Formula	Symmetry	System	Theory	Remark	Result
PdNiIn2	Fm-3m	-	DFT-PBEsol	-	density of states within about 0.2 eV of the Fermi level 0.400 states/eV per atom; mean Fermi velocity 8.690 10⁵ m/s; shear modulus (Hill average) 34.29 GPa; Young's modulus (Hill average) 94.95 GPa; elastic constant C11 157.6 GPa; elastic constant C12 127.1 GPa
cubic strontium fluoride	-	+3% shear strain between [001] and [110]	DFT (r2SCAN)	-	energy relative to the unstrained cell 1.488 meV/atom; shear stress 0.987 GPa
intermetallic YAu2Al	Fm-3m	-	DFT-PBEsol	-	density of states within about 0.2 eV of the Fermi level 0.422 states/eV per atom; elastic constant C11 137.3 GPa; elastic constant C12 102.8 GPa; elastic constant C44 -7.33 GPa
Al4P2AsSb	R3m	+3% biaxial strain in the (0001) plane	DFT-PBEsol	-	lowest optical phonon at the zone centre (negative if imaginary) 50.79 cm⁻¹; mean lattice thermal conductivity at 300 K 21.84 W/(m K); lattice thermal conductivity across the c axis at 300 K 27.64 W/(m K); mean lattice thermal conductivity at 300 K with a single isotope of each element 21.98 W/(m K)
intermetallic Mo3Cr5	P4/mmm	-	AM05	-	volume 12.8 Å³/atom
cesium gold bismuth antimonide Cs4Au2BiSb	Amm2	-	PBEsol+D3(BJ)	-	calculated band gap 0.88 eV
strontium sodium nitride SrNaN	I4mm	-	TASK	-	mean electron effective mass 0.26 m_e
Mn2SnSe4	Cmmm	-	DFT (r2SCAN)	-	lowest optical phonon at the zone centre (negative if imaginary) 64.86 cm⁻¹
LuPdCuSn	F-43m	-	PET-MAD-S 1.6 (machine-learned potential)	-	bulk modulus 106 GPa
cesium magnesium beryllium fluoride CsMgBeF5	P1	-	DFT (r2SCAN)	-	volume 18.2 Å³/atom
intermetallic LaAgZnAl2	Imm2	-	BLYP	doubtful: it includes the strain energy of another functional's geometry	formation energy -0.41 eV/atom
sodium silver telluride NaAgTe	Cmme	-	DFT-PBEsol	doubtful; without LO-TO splitting	highest zone-center phonon frequency 207 cm-1
BaIn2TeSe3	C2	-	DFT-PBEsol	-	longitudinal speed of sound in a polycrystal 2.944 km/s; transverse speed of sound in a polycrystal 1.677 km/s; elastic Debye temperature 175.1 K
In2GaN2As	P3m1	-	PET-OMat-S (machine-learned potential)	-	volume 18.4 Å³/atom
Hf4PbGeAs6	I-42m	-	HISS	-	calculated band gap 0.00 eV
PbCO2Cl	C2/m	-2% biaxial strain in the (010) plane	hybrid DFT (HSE06)	-	calculated smallest direct gap 4.309 eV